{"compound": "Ta2IrAl3", "space_group": "P63/mmc", "method": "GGA-PBEsol", "volume [Å³ per atom]": 15}
{"compound": "CuPd3O4", "space_group": "Pmna", "method": "r²SCAN+rVV10", "volume [Å³ per atom]": 12}
{"compound": "PbBi6O12", "space_group": "P-1", "method": "r²SCAN", "volume [Å³ per atom]": 16}
{"compound": "LiSiBS4", "space_group": "I-4", "method": "r²SCAN+rVV10", "volume [Å³ per atom]": 18}
{"compound": "RbBaSb", "space_group": "F-43m", "method": "r²SCAN", "volume [Å³ per atom]": 45}
{"compound": "Rb12Th6Se19", "space_group": "Cm", "method": "r²SCAN+rVV10", "volume [Å³ per atom]": 35}
{"compound": "LiGdSiO4", "space_group": "I-4", "method": "HSE", "volume [Å³ per atom]": 11}
{"compound": "BeCd2ZnAs8", "space_group": "C222", "method": "r²SCAN+rVV10", "volume [Å³ per atom]": 22}
{"compound": "LaAg4Cd7", "space_group": "I41/a", "method": "GGA-PBEsol", "volume [Å³ per atom]": 21}
{"compound": "boron monosulfide (BS)", "space_group": "P2/m", "method": "r²SCAN", "volume [Å³ per atom]": 14}
{"compound": "Ba3SrGa4Al2O12Te", "space_group": "Cm", "method": "r²SCAN", "volume [Å³ per atom]": 20}
{"compound": "Re3Al2B", "space_group": "P4132", "method": "r²SCAN", "volume [Å³ per atom]": 13}
{"compound": "RhPdP", "space_group": "F-43m", "method": "GGA-PBEsol", "volume [Å³ per atom]": 14}
{"compound": "Tc3CO", "space_group": "P-3m1", "method": "r²SCAN", "volume [Å³ per atom]": 12}
{"compound": "MnSi4Te2", "space_group": "P-3m1", "method": "r²SCAN+rVV10", "volume [Å³ per atom]": 23}
{"compound": "Gd2Mn2Ni5Cu3", "space_group": "P2/m", "method": "r²SCAN", "volume [Å³ per atom]": 14}
{"compound": "Sr2(O2)F2", "space_group": "C2/m", "method": "r²SCAN", "volume [Å³ per atom]": 16}
{"compound": "Be3I4Br2", "space_group": "Pna21", "method": "HSE06+D3", "volume [Å³ per atom]": 30}
{"compound": "NaGaTe2", "space_group": "I4/mcm", "method": "r²SCAN+rVV10", "volume [Å³ per atom]": 28}
{"compound": "LaCu2P2", "space_group": "I4/mmm", "method": "r²SCAN", "volume [Å³ per atom]": 17}
{"compound": "TlBaAsO4", "space_group": "Pnma", "method": "r²SCAN", "volume [Å³ per atom]": 17}
{"compound": "CuAlSiO4", "space_group": "R3", "method": "r²SCAN+U", "volume [Å³ per atom]": 12}
{"compound": "Fe5IrB2", "space_group": "Amm2", "method": "r²SCAN", "volume [Å³ per atom]": 10}
{"compound": "Mg3Al4C4S", "space_group": "R-3m", "method": "r²SCAN", "volume [Å³ per atom]": 12}
{"compound": "Pr(SH)2Br", "space_group": "P21/m", "method": "r²SCAN", "volume [Å³ per atom]": 20}
{"compound": "Sn5Te6", "space_group": "R-3m", "method": "r²SCAN", "volume [Å³ per atom]": 33}
{"compound": "MgSn2S4", "space_group": "Fd-3m", "method": "r²SCAN+rVV10", "volume [Å³ per atom]": 23}
{"compound": "CsDySb2Te5", "space_group": "Pnma", "method": "r²SCAN+rVV10", "volume [Å³ per atom]": 37}
{"compound": "In4Sn3", "space_group": "R-3m", "method": "r²SCAN", "volume [Å³ per atom]": 27}
{"compound": "CdInGaGeN4", "space_group": "Pc", "method": "r²SCAN", "volume [Å³ per atom]": 13}
{"compound": "zinc-blende MgSe", "space_group": "F-43m", "method": "r²SCAN", "volume [Å³ per atom]": 26}
{"compound": "Bi4As2S3", "space_group": "P-3m1", "method": "HSE06+D3", "volume [Å³ per atom]": 25}